Simulation summary

Q: What does B3LYP-D4/C-PCM with no outer waters give for [Sc(C<sub>2</sub>H<sub>7</sub>O<sub>7</sub>P<sub>2</sub>)(H<sub>2</sub>O)<sub>6</sub>]²⁺(aq) (square antiprismatic, singlet, ligand bound by 2 phosphoryl O, protonated at alcohol O and phosphoryl O ×3; ligand, in any protonation state: 1-hydroxyethane-1,1-diphosphonate)?
A: The shortest Sc–phosphoryl O bond distance is 2.130 Å, the longest bond length from Sc to the ligand's phosphoryl O is 2.193 Å, the min. Sc–water bond length is 2.249 Å and the max. scandium–water bond length r(Sc–O<sub>w</sub>) is 2.291 Å.